DFT (PBE) run on SiGe in P3m1, (11-20) surface, 6.0 Å film, hydrogen-capped finished: electron affinity (EA) = 3.25 eV
hybrid DFT (HSE06) run on B1 ScN(001) surface, 11.3 Å thin film finished: ionization potential = 4.10 eV
DFT (r2SCAN) run on Ti₆CN₅ in C2/m finished: D(E) averaged from about 0.4 eV below to about 0.4 eV above E_F = 0.376 states/eV per atom
DFT (PBEsol) run on AlBN2 in P3m1 finished: lattice parameter along the a axis = 2.851 Å, unit cell dimension c = 4.669 Å